DFT results

(100) InAl₄N₅ surface [I4̄], 10.6-Å-thick slab | DFT-PBEsol | ionization potential: 5.8 eV
ZnSiO3 [Pnma], (001) surface, 9.6 Å film | HISS | ionization potential: 8.5 eV
(101̄1) Eu₂O₂S surface [P3̄m1], 11.9-Å-thick slab | DFT-HSE06 | ionization potential: 2.4 eV
Co₂TeO₃Cl₂, substitutional N on the O site (N_O) (site 2 of 2) in a sheet, on 1 of 12 sublattice sites | DFT-r2SCAN | ionization potential: 6.5 eV